Computed values

formula  symmetry  system  theory  remark  ω_max(Γ) [cm⁻¹]
LuIn2BiTe4  P2/m, No. 10  -  GGA-PBEsol  without LO-TO splitting  128
Mo3Co3Cu  R3m, No. 160  -  EAM (force field)  without LO-TO splitting  263
C2H7N3O2  P-1, No. 2  at 1 GPa  HSE06+D3(BJ)  without LO-TO splitting  3335
Ba2BiTaO6  Pmm2, No. 25  -  GGA-PBEsol  without LO-TO splitting  775
SnSiC2  R3m  on the lattice of GeSiC2  rev-vdW-DF2  without LO-TO splitting  1039
La4CoBi2  Cmmm, No. 65  -  SevenNet-l3i5 (machine-learned potential)  doubtful: it relaxed to a cell whose proportions differ from the given one's by over 8%; without LO-TO splitting  145
Ca3PbSn2O9  P-3m1, No. 164  -  MACE-MPA-0 (machine-learned potential)  without LO-TO splitting  784
YNi4SnAl2  R-3m, No. 166  -  HSE06  without LO-TO splitting  338